Calculated properties

Calculations on La4CoBiSb (Amm2) (-1.5% uniaxial strain along [100]) with SOGGA11 yield a density of states within about 0.2 eV of the Fermi level of 0.703 states/eV per atom.

With r²SCAN, we obtain for Ba2GeS3 (C2/c) a mean electron effective mass of 0.62 m_e.